With r2SCAN on HSE06 geometries, we obtain for a substitutional chromium impurity at the gallium site in wurtzite gallium mononitride (charge 0, spin 3/2, about C1 symmetry, nucleus: Ga with 4 N at 1.94 to 1.96 Å, 3.21 Å from the atom with the most spin) (remark: the isotropic part lacks core polarization; in a test radical the isotropic part was over 25% off the all-electron value) an isotropic hyperfine parameter a(⁶⁹Ga) of 22.8 MHz and a ⁶⁹Ga anisotropic hyperfine parameter b (A∥ = a + 2b) of 1.11 MHz.

With HSE, we obtain for a substitutional osmium impurity at the gallium site in InGaZnO$_{4}$ (indium gallium zinc oxide) (P2/m, monoclinic) (Ga and Zn ordered in rows, charge +3, spin 1, about Cs symmetry, nucleus: Ga with 4 O at 1.83 to 1.93 Å, 3.28 Å from the atom with the most spin) (remark: the isotropic part lacks core polarization) an isotropic hyperfine parameter a(⁶⁹Ga) of 14.8 MHz and a ⁶⁹Ga anisotropic hyperfine parameter b (A∥ = a + 2b) of 1.59 MHz.

With r2SCAN on HSE06 geometries, we obtain for a substitutional nickel impurity at the gallium site in β-gallium sesquioxide (charge 0, spin 1/2, on the Ga site with 6 O at a mean 2.00 Å, about C1 symmetry, nucleus: Ga with 6 O at 1.90 to 2.12 Å, 3.04 Å from the atom with the most spin) (remark: the isotropic part lacks core polarization; in a test radical the isotropic part was over 25% off the all-electron value) an isotropic hyperfine parameter a(⁶⁹Ga) of -14.3 MHz and a ⁶⁹Ga anisotropic hyperfine parameter b (A∥ = a + 2b) of -0.66 MHz.